DFT results

Formula; Case; Theory; Remark; Minimum Ta–Ta bond length [Å]; Length of the longest tantalum–tantalum bond [Å]; d_min(Ta_surf–O_ads) [Å]; Largest Ta(surface)–O(adsorbate) bond distance [Å]; Distance from surface Ta to the bonded C atom of the adsorbate [Å]
bare Ta(110) surface; "surface Ta atom (bonded to 10 Ta, and to 2 O and C of the adsorbate; level with the adsorbate-free surface's top heavy atom) beside reacted acetic acid (split into C2H3O (on Ta) and OH (on Ta)), surface concentration Γ = 0.81 nm⁻²"; r2SCAN+rVV10; other products may be lower; 2.81; 3.32; 2.14; 2.28; 2.30